We ran HSE06 + spin-orbit coupling on electron transport in calcium phosphide Ca$_{5}$P$_{8}$ (C2/m) and found that its peak thermoelectric power factor per relaxation time at 300 K is 14 ×10¹⁰ W/(m K² s), its peak thermoelectric power factor per relaxation time at 600 K is 32 ×10¹⁰ W/(m K² s) and its peak thermoelectric power factor per relaxation time at 900 K is 45 ×10¹⁰ W/(m K² s).
When the strontium gold fluoride SrAuF$_{6}$ (P$\bar{1}$) (at 300 K) is calculated with DFT (r2SCAN), the κ$_{ph}$ ∥ a is 1.9 W m-1 K-1, the κ$_{lat}$ (b axis) is 1.5 W m-1 K-1 and the lattice thermal conductivity along [001] is 1.8 W m-1 K-1.
We ran r²SCAN + spin-orbit coupling on electrons in CsAuCl4 (C2/c) and found that its S (300 K, doping 1e+18 cm⁻³) is -698 uV/K, its S (300 K, doping 1e+19 cm⁻³) is -500 uV/K, its S (300 K, doping 1e+20 cm⁻³) is -302 uV/K and its S (300 K, doping 1e+21 cm⁻³) is -104 uV/K.
We ran hybrid DFT (HSE06) on the barium calcium zinc selenide BaCa$_{2}$ZnSe$_{4}$ (Cmcm) and found that its optical permittivity ε$_{opt}$ is 5.27, its refractive index is 2.30, its birefringence magnitude is 0.036, its normal-incidence reflectivity from ε$_{∞}$ is 0.154 and its electronic contribution to the polarizability is 30.2 Å³ per formula unit.
We ran r²SCAN+rVV10 on ordered W$_{0.5}$Mo$_{0.5}$Te$_{1.5}$Se$_{0.5}$ (P$\bar{6}$m2) (at 300 K) and found that its κ-weighted median phonon group velocity for transport along the least conductive direction is 1.3 km s⁻¹ and its τ$_{median}$ of heat carriers along the axis of smallest κ is 160 ps.
When MgNH (P6/m) is calculated with DFT (r2SCAN), the optical permittivity ε$_{opt}$ is 3.01, the phonon contribution to the static permittivity is 3.69, the refractive index is 1.74, the birefringence magnitude is 0.058, the normal-incidence reflectivity from ε$_{∞}$ is 0.072 and the electronic contribution to the polarizability is 3.40 Å³ per formula unit.
When electron transport in scandium gallium fluoride ScGaF$_{6}$ (Fm$\bar{3}$m) is calculated with r²SCAN + spin-orbit coupling (remark: The electrons are so heavy that they may hop rather than move in bands, which the calculation assumes), the S (900 K, doping 1e+18 cm⁻³) is -968 uV/K, the S (900 K, doping 1e+19 cm⁻³) is -771 uV/K, the S (900 K, doping 1e+20 cm⁻³) is -573 uV/K and the S (900 K, doping 1e+21 cm⁻³) is -374 uV/K.
When åkermanite-type Ba$_{2}$MnGe$_{2}$O$_{7}$ is calculated with r²SCAN+U, the Ba phonon band center is 97 1/cm, the Mn phonon band center is 201 1/cm, the Ge phonon band center is 292 1/cm and the O phonon band center is 421 1/cm.
We ran DFT (r2SCAN) on VSbO$_{5}$ (C2/c) and found that its shortest V–O distance is 1.70 Å and its shortest Sb–O distance is 1.92 Å.
We ran r²SCAN + spin-orbit coupling on Cu$_{3}$VTe$_{3}$Se (R3m) (remark: The undoped crystal's own electrons and holes change the coefficient by 10 μV/K or more up to 10¹⁸ per cm³ at 600 K and up to 10¹⁹ at 900 K, and the second set's often at heavier doping and lower temperature too. Those values hang on the gap, and on giving electrons and holes the same relaxation time. r2SCAN usually makes a gap too narrow. HSE06 gives these bands a gap of 1.03 eV) and found that its intrinsic a-axis conductivity normalised by the relaxation time τ at 600 K is 0.030 ×10¹⁸ per Ω m s, its intrinsic a-axis conductivity normalised by the relaxation time τ at 900 K is 0.37 ×10¹⁸ per Ω m s, its undoped conductivity σ along lattice vector c divided by scattering time τ at 600 K is 0.022 ×10¹⁸ per Ω m s and its undoped conductivity σ along lattice vector c divided by scattering time τ at 900 K is 0.30 ×10¹⁸ per Ω m s.
When Ca$_{10}$Si$_{3}$O$_{12}$(SO$_{4}$)$_{3}$F$_{2}$ (P$\bar{6}$) is calculated with hybrid DFT (HSE06), the optical permittivity ε$_{opt}$ is 2.69, the refractive index is 1.64, the birefringence magnitude is 0.006, the normal-incidence reflectivity from ε$_{∞}$ is 0.059 and the electronic contribution to the polarizability is 45.6 Å³ per formula unit.
We ran DFT (r2SCAN) on Mg2FeH6 (Fm-3m) and found that its max. polar LO freq. is 1896 1/cm.
We ran r²SCAN + spin-orbit coupling on p-type conduction in 6H-ZnSe and found that its S (900 K, doping 1e+18 cm⁻³) is 649 uV/K, its S (900 K, doping 1e+19 cm⁻³) is 452 uV/K, its S (900 K, doping 1e+20 cm⁻³) is 260 uV/K and its S (900 K, doping 1e+21 cm⁻³) is 114 uV/K.
We ran DFT (r2SCAN) on the bismuth aluminum ruthenium oxide BiAlRuO$_{6}$ (P4$_{2}$nm) and found that its rms atomic displacement of bismuth per Cartesian direction at 298 K is 0.055 Å, its rms atomic displacement of aluminum per Cartesian direction at 298 K is 0.062 Å, its rms atomic displacement of ruthenium per Cartesian direction at 298 K is 0.049 Å and its rms atomic displacement of oxygen per Cartesian direction at 298 K is 0.073 Å.
We ran hybrid DFT (HSE06) on the magnesium mercury sulfide MgHg$_{2}$S$_{3}$ (Imm2) and found that its optical permittivity ε$_{opt}$ is 5.91, its refractive index is 2.43, its birefringence magnitude is 0.061, its normal-incidence reflectivity from ε$_{∞}$ is 0.174 and its electronic contribution to the polarizability is 21.8 Å³ per formula unit.
We ran DFT (r2SCAN) on ordered Zr$_{0.5}$Ti$_{0.5}$N (P4/mmm) and found that its percent a-axis strain at 1% volumetric strain is 0.33 and its percentage lattice strain Δc/c at 1% volume dilatation is 0.34.